Computed values

Task: estimate the PBE result for the (100) surface of VReSi4 (C2/m) (11.6 Å film).
Answer: mean density of states in a window of roughly ±0.2 eV centred on E<sub>F</sub> 0.559 states/eV per atom